DFT results

With DFT-HSE06, we obtain for ScInAlN3 (space group Cc, monoclinic) a calculated band gap of 3.39 eV.
Calculations on the (11-20) surface of Ga2AlAsSb2 (space group P3m1, trigonal) (film 8.5 angstroms in thickness) with DFT-r2SCAN yield a surface energy of 0.56 J/m2.
With DFT-PBEsol, we obtain for Sn2FeTaO6 (space group Fm-3m, cubic) (remark: not the ground state) an energy of formation of -1.71 eV/atom.
With DFT-PBEsol, we obtain for the (010) surface of lead chromate (PbCrO4) (space group Cmmm, orthorhombic) (film 6.7 angstroms in thickness) a net moment of 0.31 μB/atom.
With DFT-r2SCAN, we obtain for the (11-20) surface of InAlAsSb (space group P3m1, trigonal) (film 13.0 angstroms in thickness) an electron affinity of 4.03 eV.
Calculations on a neutral Nb vacancy defect (VNb) in HfTaNbC3 (space group Imm2, orthorhombic) (30-atom supercell) with DFT-PBEsol yield a density of states within about 0.4 eV of the Fermi level of 0.260 states/eV per atom.
With DFT-PBE, we obtain for Se substituting for S (SeS) in cadmium indium sulfide (CdIn2S4) (space group I41/amd, tetragonal) (site fraction 1/16) a lattice constant a of 7.820 Å, a lattice constant c of 11.04 Å, a mean distance from the doped site to its 4 nearest neighbours of 2.722 Å and a change in volume per atom of 0.950 %.
Calculations on ZnNi3O4 (space group Pm-3m, cubic) with DFT-PBE (remark: not the ground state) yield a net moment of 0.59 μB/atom.
With DFT-PBE, we obtain for the (11-20) surface of Ge2Si3C3Sn2 (space group R3m) (7.3 Å film) a mean distance to the nearest neighbour of 2.046 Å, a distance between the film's outermost nuclei of 7.076 Å and a shortest distance between two atoms of 1.800 Å.
Calculations on a neutral W vacancy defect (VW) in WMo2Si6 (space group C222, orthorhombic) (36-atom host supercell, chemical potentials taken from the elemental phases) with PW91 (remark: doubtful: it includes the strain energy of another functional's geometry) yield a defect formation energy of 2.24 eV.
With DFT (LDA), we obtain for Br substituting for S (next to 3 V) in WVS4 (space group P-6m2) (6.25% Br) a density of states within about 0.4 eV of the Fermi level of 0.311 states/eV per atom.
With DFT-PBEsol, we obtain for Zn substituting for Ga (ZnGa) in In2GaAlSb4 (space group Pmm2, orthorhombic) (site fraction 1/4) (remark: doubtful) a substitution energy of 0.27 eV.
With DFT-HSE06, we obtain for Pt2TlS3 (space group P-3m1, trigonal) a calculated widest gap near the Fermi level of 1.980 eV and a calculated gap between filled and empty levels of 1.980 eV.
Experimentally, Au (fcc, Fm-3m) has a mean surface energy of 1.4 J/m² (solid surface tension). Calculations on the (111) surface of gold (Au) (space group Im-3m, cubic) (film 4.8 angstroms in thickness) with DFT-PBE yield a surface energy of 0.88 J/m2.
In the lab, SiO2 (phase not stated) shows an electron affinity of 0.9 eV. With DFT-HSE06, we obtain for the (001) surface of alpha-cristobalite silicon dioxide (space group P41212, tetragonal) (film 8.8 angstroms in thickness) an electron affinity of 3.92 eV.
With SevenNet-0 (machine-learned potential), we obtain for Sn substituting for Al (SnAl) in calcite-type aluminum orthoborate (site fraction 1/8) a substitution energy of 5.12 eV.
With DFT-HSE06, we obtain for the (010) surface of InAl2P3 (space group Imm2, orthorhombic) (film 11.9 angstroms in thickness) an ionization energy of 6.00 eV.
With DFT (LDA), we obtain for Mo2S3Se (space group Cm, monoclinic) (remark: doubtful: it includes the strain energy of another functional's geometry) an energy of formation of -1.04 eV/atom.
Calculations on LiC (space group Immm, orthorhombic) with DFT-r2SCAN yield a calculated band gap of 3.76 eV.
With DFT-PBE, we obtain for the (100) surface of Sc2Ni2In (space group P4/mbm, tetragonal) (film 3.5 angstroms in thickness) (remark: doubtful) a density of states within about 0.2 eV of the Fermi level of 0.780 states/eV per atom.
Calculations on N substituting for O (NO) in LaOH (space group P4/nmm, tetragonal) (12.5% N doping) with DFT-PBE yield a net spin moment of the cell of 1 μB and a largest spin moment on one atom of 0.414 μB.
Calculations on a (10-10) film of Zr (about 11 Å thick, with Ta for the outermost Zr) with DFT-PBEsol yield a calculated band gap of 0.00 eV.
Calculations on a neutral N vacancy defect (VN) (next to 3 Hf and 3 Ti) in HfTi2N3 (space group P-3m1, trigonal) (24-atom supercell) with DFT-PBEsol yield a mean outward shift of the defect site's first shell of neighbours of 0.040 Å and a largest shift of a host atom of 0.068 Å.
As measured, ZrO2 (phase not stated) has an electron affinity of 2.5 eV. Calculations on the (010) surface of monoclinic zirconium oxide (space group P21/c, monoclinic) (film 7.9 angstroms in thickness) with RPBE yield an electron affinity of 1.00 eV.
Calculations on a two-dimensional crystal of boron nitride (BN) (space group P-6m2, hexagonal) (layer number N = 1) with vdW-DF-cx yield an ionization energy of 5.91 eV.
Calculations on Ag substituting for Ni (AgNi) in Hf2PtNiGe2 (space group P-4m2, tetragonal) (site fraction 1/4) with SevenNet-0 (machine-learned potential) yield a substitution energy of 2.10 eV.
Calculations on the (110) surface of HfZrN2 (space group P4/mmm, tetragonal) (film 11.3 angstroms in thickness) with DFT-PBEsol yield a work function of 2.35 eV.
Calculations on the (100) surface of Pb2SnSeTe2 (space group Imm2, orthorhombic) (film 8.9 angstroms in thickness) with DFT-PBEsol yield a calculated band gap of 0.41 eV.
Calculations on InGa2AsP2 (space group Cc, monoclinic) with GFN1-xTB (tight binding) yield a bulk modulus of 68 GPa.
Measurements on Si3N4 (amorphous) find an electron affinity of 2 eV. Calculations on the (0001) surface of beta-silicon nitride (space group P63/m, hexagonal) (film 7.3 angstroms in thickness) with r2SCAN+D4 yield an electron affinity of 3.54 eV.
With PBE+D3(BJ), we obtain for a two-dimensional crystal of Janus PtSSe (layer number N = 1) a calculated band gap of 1.53 eV.
Calculations on the (010) surface of titanium monosilicide (TiSi) (space group Cmmm, orthorhombic) (film 12.4 angstroms in thickness) with LDA (VWN) yield a density of states within about 0.2 eV of the Fermi level of 0.682 states/eV per atom.